First-principles data

Calculations on Sc/Mo co-substituted Pca2₁ Hf0.5Zr0.5O2 (Sc on 12.5% of cation sites, Mo on 6.25% of cation sites) (zero pressure, single Hf13Zr13Sc4Mo2O64 SQS realization, uniform (no nucleation or domain walls) switching via Pbcm with through-plane O displacement past the cations) with PBEsol (remark: not checked against measurements) yield a polarization switching barrier of 158.3 meV per formula unit, an end-point energy difference of the switching path (final minus initial) at fixed dopant arrangement of 0.8 meV per formula unit and a c-axis spontaneous polarization, half the polarization change on switching of 71.4 μC/cm².
With LDA, we obtain for wurtzite-phase Al0.67Sc0.33N in which arsenic occupies 8.33% of the anion positions (zero pressure, single Al32Sc16N44As4 SQS realization, lowest switching path found with all atoms free to move independently, 48 f.u.) (remark: not checked against measurements) a polarization switching barrier of 56.1 meV per formula unit.
Calculations on Ba/Mo co-substituted Pca2₁ ZrO2 (Ba on 3.12% of cation sites, Mo on 3.12% of cation sites) (zero pressure, single Zr30BaMoO64 SQS realization, lowest switching path found with all atoms free to move independently, 32 f.u.) with r2SCAN+rVV10 (remark: not checked against measurements) yield a polarization switching barrier of 12.7 meV per formula unit.
With PBEsol, we obtain for wurtzite AlN containing 33.3 at.% yttrium relative to total cations (uniform switching path through layered-hexagonal, (0001) film, ε_biax = +2%, one quasirandom Al32Y16N48 cell) (remark: not checked against measurements) a polarization switching barrier of 196.9 meV per formula unit and an end-point energy difference of the switching path (final minus initial) at fixed dopant arrangement of 0.9 meV per formula unit.
With HSE06 on r2SCAN+rVV10 geometries, we obtain for wurtzite ZnO containing 25 at.% calcium relative to total cations (uniform switching path through layered-hexagonal, (0001) film, ε_biax = +3%, one quasirandom Zn36Ca12O48 cell) (remark: not checked against measurements) a polarization switching barrier of 91.6 meV per formula unit.
Calculations on wurtzite AlN with Zn on 16.7% of the cation sites and Ti on 16.7% of the cation sites ((0001) film at +2% biaxial strain, one quasi-random Al32Zn8Ti8N48 cell, uniform polarization reversal through the layered hexagonal structure) with HSE06 on r2SCAN+rVV10 geometries (remark: not checked against measurements) yield a polarization switching barrier of 204.9 meV per formula unit.
Calculations on La/P co-substituted Pca2₁ HfO2 (La on 3.12% of cation sites, P on 3.12% of cation sites) (zero stress, single Hf30LaPO64 SQS cell, homogeneous polarization switching with polar and spacer layers interchanged) with r2SCAN+rVV10 (remark: not checked against measurements; another path to the same state is lower) yield a polarization switching barrier of 93.9 meV per formula unit.
Calculations on wurtzite Al0.75Sc0.25N with Zr on 6.25% of the cation sites and compensating vacancies on 2.08% of the cation sites ((0001) film at -1% biaxial strain, one quasi-random Al32Sc12Zr3N48 cell, uniform polarization reversal through the layered hexagonal structure) with r2SCAN+rVV10 (remark: not checked against measurements) yield a polarization switching barrier of 259.9 meV per formula unit, an end-point energy difference of the switching path (final minus initial) at fixed dopant arrangement of 9.9 meV per formula unit and a c-axis spontaneous polarization, half the polarization change on switching of 108.3 μC/cm².
Calculations on Ca-Si co-doped wurtzite Al0.67Sc0.33N with 8.33% Ca and 8.33% Si on the cation sites (zero pressure, single Al24Sc16Si4Ca4N48 SQS realization, lowest switching path found with all atoms free to move independently, 48 f.u.) with LDA (remark: not checked against measurements) yield a polarization switching barrier of 54.1 meV per formula unit.
With HSE06 on r2SCAN+rVV10 geometries, we obtain for Hf0.5Zr0.5O2:Sr (Pca2₁, 3.12% cation-site substitution, 1.56% of O sites vacant for charge balance) (biaxially strained (-2%) (001) film, single Zr16Hf15SrO63 SQS, coherent polarization reversal by exchange of the polar and nonpolar spacer layers) (remark: not checked against measurements) a polarization switching barrier of 60.3 meV per formula unit.
With PBEsol, we obtain for polar orthorhombic (Pca21) Hf0.5Zr0.5O2 with Al on 6.25% of the cation sites and Cl on 3.12% of the anion sites (stress-free, one quasi-random Hf15Zr15Al2O62Cl2 cell, lowest unconstrained path found for polarization reversal in 32 formula units) (remark: not checked against measurements) a polarization switching barrier of 31.3 meV per formula unit.
Calculations on polar orthorhombic (Pca21) Hf0.5Zr0.5O2 with Sc on 6.25% of the cation sites and W on 3.12% of the cation sites (stress-free, one quasi-random Zr15Hf14Sc2WO64 cell, lowest unconstrained path found for polarization reversal in 32 formula units) with r2SCAN (remark: not checked against measurements) yield a polarization switching barrier of 41.6 meV per formula unit.